DFT results

DFT-r2SCAN run on Re2Y2CSi2 (space group C2/m), under 3 GPa pressure finished: longest Si bond length in the first coordination shell = 2.516 angstrom, (V − V_0)/V_0 = -1.936 %
DFT-HSE06 run on FeRh2Ga3 (space group P4/mmm) finished: heat of formation = -0.5 eV atom⁻¹
r2SCAN+SOC run on monoclinic InSe finished: theoretical band-gap energy = 1.3 eV [experiment: InSe (γ (InSe-I)): band gap = 1.27 eV (298 K)]
DFT-HSE06 run on GaIn3TeS3 (space group Pm), +1% biaxial strain parallel to (001) finished: theoretical band-gap energy = 1.9 eV